Crystal  Space group  Case  Functional  Remark  Mean transverse normal strain [%]
Ca2ZnN2  I4/mmm, no. 139  uniaxial [110] strain of -1.2%  DFT (PBE)  -  0.234
C40 tantalum digermanide  -  uniaxial [0001] strain of +0.5%  r2SCAN meta-GGA  -  -0.099
ordered Sc0.5Al0.25Ga0.25N  P3m1, no. 156  uniaxial [1-100] strain of -1.2%  DFT (PBEsol)  -  0.444
ordered W0.25Mo0.75STe  P3m1, no. 156  uniaxial [11-20] strain of -2.25%  rev-vdW-DF2  -  0.436
ordered Mg0.5Zn0.5O  R-3m, no. 166  uniaxial [0001] strain of +2.4%  DFT (PBE)  -  -0.495
K4PtNiH4  P4/mmm  -3% uniaxial strain along [110]  DFT (PBEsol)  -  0.517
Ni5AuSn2  Amm2, no. 38  uniaxial [010] strain of -4.5%  DFT (PBEsol)  -  1.583
HfMoPb2S4  P-6m2, no. 187  uniaxial [1-100] strain of +3%  rev-vdW-DF2  -  -0.796
CoAgCu2  Pmm2, no. 25  uniaxial [001] strain of +1.6%  DFT (PBEsol)  doubtful  -0.493
ordered FeSe0.5Te0.5  P4/nmm, no. 129  uniaxial [110] strain of +3%  PBE+D3(BJ)  -  -0.780
Hf2Zr3N5  R-3m  -0.5% uniaxial strain along [010]  DFT (PBE)  -  0.122
Fe5Co2PdNi2  P4/mmm, no. 123  uniaxial [001] strain of -1.5%  DFT (PBE)  -  0.588
germanium(IV) selenide  I-42d, no. 122  uniaxial [001] strain of +1.5%  DFT (PBE)  -  -0.811
Zn3SSe2  P3m1, no. 156  uniaxial [1-100] strain of -0.5%  DFT (PBEsol)  -  0.149
ordered In0.5Ga0.5Sb  P3m1, no. 156  uniaxial [1-100] strain of -3%  DFT (PBE)  -  0.766
Mo3SnS5Se3  P3m1, no. 156  uniaxial [11-20] strain of -3%  PBE+D3(BJ)  -  0.578
Sn4As3  R-3m, no. 166  uniaxial [1-100] strain of +1.2%  DFT (PBEsol)  -  -0.392
ordered GaTe0.25Se0.75  P3m1, no. 156  uniaxial [1-100] strain of -0.75%  PBE+D3(BJ)  -  0.186
Sc3In2Ga3  P-6m2, no. 187  uniaxial [0001] strain of +2%  DFT-LDA  -  -0.614
RbCa4AsO3  P-6m2, no. 187  uniaxial [0001] strain of -0.8%  DFT (PBE)  -  0.080
D022 titanium trialuminide  -  uniaxial [110] strain of -0.8%  DFT (PBE)  -  0.088
Ta2TiC3  P-3m1, no. 164  uniaxial [0001] strain of -1.5%  DFT (PBEsol)  -  0.371
ordered Mg0.2Zn0.8S0.8Se0.2  R3m, no. 160  uniaxial [0001] strain of +1.5%  DFT (PBE)  -  -0.357
BiSbTe  P3m1, no. 156  uniaxial [1-100] strain of +4.5%  DFT (PBEsol)  -  -1.659
2H-gallium(III) antimonide  -  uniaxial [11-20] strain of -1.2%  DFT (PBEsol)  -  0.309
ordered Si0.5Ge0.5  P3m1, no. 156  uniaxial [0001] strain of -2%  DFT (PBEsol)  -  0.366
tetragonal LaC2  I4/mmm  +0.8% uniaxial strain along [001]  DFT (PBEsol)  -  -0.089
hexaboron monoxide  R-3m, no. 166  uniaxial [1-100] strain of -0.8%  DFT (PBEsol)  -  0.127
wurtzite AlAs  P63mc  +1.5% uniaxial strain along [1-100]  DFT-LDA  -  -0.376
TiVFe2  P4/mmm, no. 123  uniaxial [001] strain of +2.4%  DFT (PBEsol)  -  -0.776
In3AlP2As2  R3m  +0.75% uniaxial strain along [1-100]  DFT (PBE)  -  -0.192
ordered Hf0.25Zr0.5Ti0.25O2  I-42m, no. 121  uniaxial [110] strain of +1.5%  r2SCAN meta-GGA  -  -0.764